crystal; case; method; remark; result
Σ3 (112)[11̄0] symmetric tilt CSL boundary in CsCl-type NiAl with Ni substituted by Ta; solute swapped for a Ni atom 2.4 Å from the plane of the boundary, one per 0.80 nm² of boundary area; r²SCAN; not checked against measurements; segregation energy from a substitutional site in bulk NiAl (negative if bound) -0.07 eV
W_Al at the NiAl(110)//Ru(0001) CSL interface; one impurity atom per 0.93 nm², near-coincidence match of 8:15 surface cells, in-plane rotation 30°, misfit accommodated by straining the ruthenium -0.2% and -2.2%; r²SCAN; "not checked against measurements; an idealized interface, with no sites tried inside the Ru"; segregation energy from a substitutional site in bulk NiAl (negative if bound) (most stable site) -0.70 eV
Mn substituted at Al sites of the NiAl(110)/wurtzite AlN(0001̄) coincidence interface, N-terminated on the AlN side; solute at an Al site, 0.9 Å from the interface plane, 0.93 nm² of interface per solute atom, matching 8:11 surface unit cells, rotated 12.4°, AlN at 3.7% and -2.7% strain; r²SCAN; "not checked against measurements; an idealized interface, with no sites tried inside the AlN"; segregation energy from a substitutional site in bulk NiAl (negative if bound) -0.07 eV
Cu substituting for Ni at the coincidence interface of NiAl(110) with Si-terminated 3C-SiC(111); substituting on the most compressed Ni site, one solute atom per 1.16 nm², matched at 10:14 surface cells, rotated by 10.9°, SiC strained by 1.4% and -0.6%; r²SCAN; "not checked against measurements; an idealized interface, with no sites tried inside the SiC"; segregation energy from a substitutional site in bulk NiAl (negative if bound) 0.04 eV
W substituting for Al at the coincidence interface of NiAl(110) with bcc Ta(110); one impurity atom per 0.70 nm², near-coincidence match of 2:3 surface cells, in-plane rotation 0°, misfit accommodated by straining the tantalum 0.1% and 0.1%; GGA-PBEsol; "not checked against measurements; an idealized interface, with no sites tried inside the Ta"; segregation energy from a substitutional site in bulk NiAl (negative if bound) (most stable site) -0.55 eV